Mn2FeGe5 [P-4n2] (at 300 K) was studied in DFT (r2SCAN) (remark: metallic, and in good metals electrons carry most of the heat; the lattice part leaves out scattering by electrons, so may be too high), where its κ_L,a equals 2.1 W/m-K, its lattice thermal conductivity along the b axis equals 2.1 W/m-K and its κ_lat (c axis) equals 1.6 W/m-K.
α-quartz-type GaAsO4 [P3121] (at 600 K) was studied in DFT (r2SCAN), where its lattice thermal conductivity κ_L equals 2.0 W/m-K, its isotopically pure lattice thermal conductivity equals 2.0 W/m-K, its lattice thermal conductivity at a crystallite size of 100 nm equals 1.7 W/m-K, its lattice component of thermal diffusivity equals 0.73 mm²/s, its volumetric heat capacity at constant volume equals 2.69 MJ/(m³ K) and its anharmonic linewidth/frequency (heat-capacity-weighted, %) equals 5.6.
CsDyCdSe3 [Cmcm] (at 300 K) was studied in r2SCAN+rVV10, where its lattice thermal conductivity κ_L equals 1.4 W/m-K, its isotopically pure lattice thermal conductivity equals 1.4 W/m-K, its lattice thermal conductivity at a crystallite size of 100 nm equals 1.1 W/m-K, its lattice component of thermal diffusivity equals 1.0 mm²/s, its volumetric heat capacity at constant volume equals 1.30 MJ/(m³ K) and its anharmonic linewidth/frequency (heat-capacity-weighted, %) equals 1.9.
Ac3O4I [P4/mmm] (at 600 K) was studied in DFT (r2SCAN), where its lattice thermal conductivity κ_L equals 1.9 W/m-K, its isotopically pure lattice thermal conductivity equals 1.9 W/m-K, its lattice thermal conductivity at a crystallite size of 100 nm equals 1.6 W/m-K, its lattice component of thermal diffusivity equals 1.1 mm²/s, its volumetric heat capacity at constant volume equals 1.72 MJ/(m³ K) and its anharmonic linewidth/frequency (heat-capacity-weighted, %) equals 5.0.
FeAlTiO₅ [Cmc2₁] (at a temperature of 600 K) was studied in r2SCAN+U, where its κ_L,a equals 5.2 W/m-K, its lattice thermal conductivity along the b axis equals 4.9 W/m-K and its κ_lat (c axis) equals 5.8 W/m-K.
CaVP2O7 [P-1] (at 600 K) was studied in r2SCAN+U, where its lattice thermal conductivity κ_L equals 1.9 W/m-K, its isotopically pure lattice thermal conductivity equals 1.9 W/m-K, its lattice thermal conductivity at a crystallite size of 100 nm equals 1.7 W/m-K, its lattice component of thermal diffusivity equals 0.61 mm²/s, its volumetric heat capacity at constant volume equals 3.07 MJ/(m³ K) and its anharmonic linewidth/frequency (heat-capacity-weighted, %) equals 5.0.
Cu₂MgSiS₄ [I4̄2m] (at a temperature of 600 K) was studied in DFT (r2SCAN), where its κ_L,a equals 2.9 W/m-K, its lattice thermal conductivity along the b axis equals 2.9 W/m-K and its κ_lat (c axis) equals 2.2 W/m-K.
Within DFT (r2SCAN), La₂SnO₂S₃ [Pnma] (at a temperature of 300 K) is found to have a lattice thermal conductivity κ_L of 2.0 W/m-K, an isotopically pure lattice thermal conductivity of 2.1 W/m-K, a lattice thermal conductivity at a crystallite size of 100 nm of 1.6 W/m-K, a lattice component of thermal diffusivity of 1.1 mm²/s, a volumetric heat capacity at constant volume of 1.78 MJ/(m³ K) and an anharmonic linewidth/frequency (heat-capacity-weighted, %) of 4.5.